| Crystal | Space group | Case | Method | Remark | Result |
|---|---|---|---|---|---|
| MoMgSr₂O₆ | I4/m, no. 87 | La_Sr, at the defect's most favorable μ limit | r²SCAN with HSE06 band edges | further charges may be stable; Its formation energy is below zero at every Fermi level, so either the crystal takes up this defect in bulk, or a competing phase that would limit it isn't listed | formation energy with Fermi level at valence band top (charge +1) -3.24 eV; formation energy with Fermi level at valence band top (charge 0) -0.22 eV |
| post-perovskite PtCaO₃(100) | - | terminated by PtCaO3 over PtCaO3 | r2SCAN | - | outer atoms move out from slab middle (Ca) -0.10 Å; outer atoms move out from slab middle (Pt) 0.22 Å |
| ZrHfO₄ | Pc, no. 7 | Si_Hf–V_Hf center, ordered alloy structure | HSE06 | the host may rearrange around Si_Hf–v_Hf(0); v_Hf(0) can rearrange into a lower defect; the host may rearrange around v_Hf(0); v_Hf can rearrange into a lower defect | binding energy (positive if they attract) (Si_Hf(0) + v_Hf(0) → Si_Hf–v_Hf(0)) 1.26 eV |
| okayamalite (Ca₂SiB₂O₇) | - | V_Ca | r²SCAN with HSE06 band edges | - | emission width at 300 K (electron capture at charge -1) 0.87 eV |
| W₂YLiO₈(011) | P2/c, no. 13 | terminated by O over half a plane of Li₂O₂ and W, from the bulk band edges | HSE06 | - | electron affinity 3.6 eV |
| L12 AlCu₃ | - | isolated W impurity | r2SCAN | it replaces Cu; with a chemical potential of -0.06 eV for the replaced atom | heat of solution from its element 1.68 eV |
| C₁₇H₁₇ClN₂O₃ | P1̄, no. 2 | V_Cl | r²SCAN+rVV10 with HSE06 band edges | Its formation energy is below zero at every Fermi level, so either the crystal takes up this defect in bulk, or a competing phase that would limit it isn't listed | unpaired electrons (charge 0) 1; unpaired electrons (charge -1) 0.00 |
| In₂O₃ | Ia3̄, no. 206 | interstitial molybdenum diffusion, bixbyite, charge state +3, unpaired electrons: 3 | HSE06 | At the lowest form or the saddle a carrier is only weakly bound, and spreads over much of the supercell | migration barrier (in all three dimensions) 2.22 eV |
| V₂CaO₆(201̄) | C2/m, no. 12 | terminated by O over V | r2SCAN | - | filled surface states above valence top 0.37 eV; tensile surface stress averaged over directions 0.1 N/m |
| LaAsS₃(100) | Pna2₁, no. 33 | terminated by S (out of AsS) over As (out of AsS), La, S, S, S, S, La, AsS, AsS and La | r2SCAN | - | surface energy 0.5 J/m2 |
| cubic Zr₂C(111) | - | terminated by 4 Zr over 3 C and, on the other side, terminated by C over 4 Zr | r2SCAN | - | mean surface energy 2.25 J/m²; mean tensile surface stress averaged over directions 1.2 N/m |
| Al₃Sc₂Y₃O₁₂ | Ia3̄d, no. 230 | neutral V_Al, Al-rich chemical potentials | r2SCAN | - | formation energy 12.0 eV |
| LuCuAs2 | P4/nmm | (100) surface, ending in LuCuAs2 over LuCuAs2 | r2SCAN | - | tensile surface stress averaged over directions 0.5 N/m |
| CuDySb₂(100) | P4/nmm, no. 129 | terminated by CuDySb2 over CuDySb2 | r2SCAN | - | work function 4.2 eV |
| BaSiN₂(021) | Cmce, no. 64 | terminated by SiN₂ over Ba | r2SCAN | - | outer atoms move out from slab middle (N) -0.26 Å; outer atoms move out from slab middle (Si) -0.39 Å |
| KCrS₂O₈ | P3̄, no. 147 | neutral V_Cr, Cr-rich chemical potentials | r²SCAN+U | - | formation energy 10.6 eV |
| grattarolaite (Fe₃O₇P) | - | (112̄0) surface, terminated by half a plane of FeO over half a plane of FeO and O, from the bulk band edges | r²SCAN+U | - | electron affinity 5.0 eV |
| ScRhGe | P-62m | (11-21) surface, ending in RhGe over Sc | r2SCAN | - | work function 4.4 eV |
| 3R-MoTe₂ | - | V_Te, crystallographic site 3a located at 0, 0, 0.25 | r²SCAN+rVV10 with HSE06 band edges | further charges may be stable | emission width at 300 K (hole capture at charge -1) 0.19 eV |
| ZrSr₆O₈ | Fm3̄m, no. 225 | V_O, Wyckoff position 24e at (0.21, 0, 0) | DD-RSH-CAM | further charges may be stable | transition level above valence band (+2/+1) 3.91 eV; transition level below conduction band (+2/+1) 3.01 eV; transition level above valence band (+1/0) 5.31 eV; transition level below conduction band (+1/0) 1.61 eV |
| Sn₂Co | I4/mcm, no. 140 | isolated Zr impurity | r2SCAN | it replaces Sn | heat of solution at saturation 0.38 eV; change of volume -0.4 Å³ per solute atom |
| Er(OH)3 | P63/m | (10-10) surface, ending in O over 2 H, from the bulk band edges | r2SCAN | 4f levels left out | ionization energy 5.8 eV |
| ScSbSe₃ | P2₁/m, no. 11 | Sn_Sb | r²SCAN+rVV10 with HSE06 band edges | - | transition level above valence band (0/-1) 0.03 eV; transition level below conduction band (0/-1) 1.10 eV |
| CrFeO₃(0001) | R3̄, no. 148 | terminated by Fe over 3 O, from the bulk band edges | r²SCAN+U | - | electron affinity 3.2 eV |